{"compound": "Si3N4 on polar-face Al0.25Ga0.75N", "system": "Ga atom (bonded to 3 N at 1.94 to 1.98 Å; 1.9 Å from the defect's centre; 4.0 Å into the Al0.25Ga0.75N from the interface at the N face (000-1) of Al0.25Ga0.75N) at an N vacancy (charge +1; 3.3 Å into the Al0.25Ga0.75N from the interface at the N face (000-1) of Al0.25Ga0.75N) in a stack", "method": "HSE06 ΔSCF", "remark": "atoms' shifts narrowly missed their lab check; one small model of the interface", "ΔEB(Ga 2p) with respect to the mean EB inside the Al0.25Ga0.75N without the defect [eV]": 0.52}